Formula; System; Theory; Remark; Result
a-Al2O3 (7.2 OH/nm²); "reaction O-H* + MoO2Cl2 → O-MoO2Cl* + HCl at a full inhibitor layer of acetylacetone (enol) (bound by Hacac + OH* → C5H7O2* + H2O; 3.6 per nm²), cell footprint 1.11 nm², gas pressure set to 10 Pa"; transition-state theory on optB88-vdW//r2SCAN+rVV10; "not checked against measurements; one patch of a glass that a learned potential made; the slab has a lower form; with estimated vibrations"; "base-10 logarithm of the per-site net rate in s⁻¹ at 250 °C, assuming no competing reactions -6.7; base-10 logarithm of the per-site net rate in s⁻¹ at 400 °C, assuming no competing reactions -5.3; base-10 logarithm of the per-site net rate in s⁻¹ at 550 °C, assuming no competing reactions -4.4"
amorphous InGaZnO4 of low density (4.75 g/cm³); "Zn atom (bonded to 4 O; 3.45 Å from the defect) at interstitial H (charge -1; as H on metal; nearest metals Ga at 1.7 Å, Zn at 1.7 Å, Zn at 3.4 Å, In at 3.6 Å and Zn at 3.6 Å)"; r²SCAN; "such values missed their lab check; a learned potential made the glass; usually not the lowest form at this charge"; "electric quadrupole interaction constant C_Q(⁶⁷Zn) -27.5 MHz; ηQ 0.63"